| Compound | Symmetry | Case | Theory | Remark | Result |
|---|---|---|---|---|---|
| Mo4AlSnC2 | P-6m2 | on the lattice of Nb4AlSnC2 | SCAN+rVV10 | - | electronic DOS in a window of about ±0.2 eV centered on the Fermi energy 0.711 states/eV per atom |
| MgSc3Pd2 | No. 123 | - | optB88-vdW | - | electronic DOS in a window of about ±0.2 eV centered on the Fermi energy 0.842 states/eV per atom |
| Ba2Zn3 | No. 166 | using the Ba2Au3 cell parameters | r2SCAN+SOC | - | electronic DOS in a window of about ±0.2 eV centered on the Fermi energy 1.046 states/eV per atom |
| W2Cu | No. 164 | - | PBEsol | - | electronic DOS in a window of about ±0.2 eV centered on the Fermi energy 0.655 states/eV per atom; Fermi-surface average of vF 4.272 10⁵ m/s; Voigt–Reuss–Hill shear modulus 79.98 GPa; polycrystalline Young's modulus (Hill) 217.9 GPa; C11 405.6 GPa; C12 201.6 GPa |
| SrCuAsF | No. 129 | - | HSEsol | - | electronic DOS in a window of about ±0.2 eV centered on the Fermi energy 0.285 states/eV per atom; Voigt–Reuss–Hill shear modulus 37.29 GPa; polycrystalline Young's modulus (Hill) 94.83 GPa; C11 141.1 GPa; C12 37.84 GPa; C13 49.35 GPa |
| V6CoSe2 | No. 189 | using the Ti6CoSe2 cell parameters | r2SCAN | doubtful | electronic DOS in a window of about ±0.2 eV centered on the Fermi energy 0.894 states/eV per atom; spin polarization near EF -5.92 % |
| Sc2ZnAl | Fm-3m | - | HSE06 | - | electronic DOS in a window of about ±0.2 eV centered on the Fermi energy 0.422 states/eV per atom; Fermi-surface average of vF 5.027 10⁵ m/s |
| Ga2NSb | No. 26 | external pressure of 4 GPa | LDA | - | electronic DOS in a window of about ±0.2 eV centered on the Fermi energy 0.207 states/eV per atom |
| BaRhCu2 | No. 160 | - | r2SCAN | - | electronic DOS in a window of about ±0.2 eV centered on the Fermi energy 0.455 states/eV per atom; Fermi-surface average of vF 5.583 10⁵ m/s; direction-averaged Drude plasma frequency 4.301 eV; Drude ħω_p (ab-plane component) 5.004 eV; free-carrier plasma energy in the c direction 2.327 eV; direction-averaged resistivity scaling figure of merit (ρ0λ) 15.79 10⁻¹⁶ Ω m² |
| Mo2WAl | No. 225 | using the Ti2WAl cell parameters | LDA (VWN) | - | electronic DOS in a window of about ±0.2 eV centered on the Fermi energy 0.901 states/eV per atom; Fermi-surface average of vF 4.173 10⁵ m/s |
| Pt5Au | No. 123 | - | PBEsol | - | electronic DOS in a window of about ±0.2 eV centered on the Fermi energy 1.441 states/eV per atom |
| TiNiSi2 | No. 129 | - | WC | - | electronic DOS in a window of about ±0.2 eV centered on the Fermi energy 0.722 states/eV per atom |
| SrZn2GaSi | No. 107 | - | LDA | - | electronic DOS in a window of about ±0.2 eV centered on the Fermi energy 0.223 states/eV per atom |
| NbAuAl | No. 194 | - | HISS | - | electronic DOS in a window of about ±0.2 eV centered on the Fermi energy 0.401 states/eV per atom |
| W6AlGe | No. 200 | - | r2SCAN+rVV10 | - | electronic DOS in a window of about ±0.2 eV centered on the Fermi energy 0.413 states/eV per atom |
| AlCo3Ge2 | No. 191 | - | PBEsol+SOC | - | electronic DOS in a window of about ±0.2 eV centered on the Fermi energy 0.769 states/eV per atom; highest spin magnetic moment among all atomic sites 0.069 μ_B; highest atom-resolved orbital moment mL in absolute value 0.007 μ_B |
| ZrPdTe4 | No. 164 | - | rSCAN | - | electronic DOS in a window of about ±0.2 eV centered on the Fermi energy 0.290 states/eV per atom |
| Al2WMo | No. 99 | - | r2SCAN | - | electronic DOS in a window of about ±0.2 eV centered on the Fermi energy 0.420 states/eV per atom; Fermi-surface average of vF 5.036 10⁵ m/s; direction-averaged Drude plasma frequency 4.493 eV; Drude ħω_p (ab-plane component) 5.018 eV; free-carrier plasma energy in the c direction 3.195 eV; direction-averaged resistivity scaling figure of merit (ρ0λ) 14.07 10⁻¹⁶ Ω m² |
| MoP | Pnma | - | PBEsol | - | electronic DOS in a window of about ±0.2 eV centered on the Fermi energy 0.522 states/eV per atom |
| WRh2 | No. 71 | - | MS-PBEl | - | electronic DOS in a window of about ±0.2 eV centered on the Fermi energy 0.958 states/eV per atom; Fermi-surface average of vF 4.002 10⁵ m/s |
| Ru2AlSi | No. 225 | +0.5% uniaxial strain parallel to [110] | mTASK | - | electronic DOS in a window of about ±0.2 eV centered on the Fermi energy 0.360 states/eV per atom; Fermi-surface average of vF 7.250 10⁵ m/s |
| YRuAl | P-6m2 | on the lattice of YRuGa | vdW-DF2 | - | electronic DOS in a window of about ±0.2 eV centered on the Fermi energy 0.726 states/eV per atom; Fermi-surface average of vF 4.443 10⁵ m/s |
| Hf3TiN4 | P4/mmm | - | HSE06 | - | electronic DOS in a window of about ±0.2 eV centered on the Fermi energy 0.319 states/eV per atom |
| CrB-type molybdenum monoboride | - | +3.6% equibiaxial strain in (100), other strain components zero | HSEsol | - | electronic DOS in a window of about ±0.2 eV centered on the Fermi energy 0.367 states/eV per atom; Fermi-surface average of vF 7.055 10⁵ m/s; strain energy per atom 62.95 meV/atom; mean biaxial stress (tension positive) 25.66 GPa |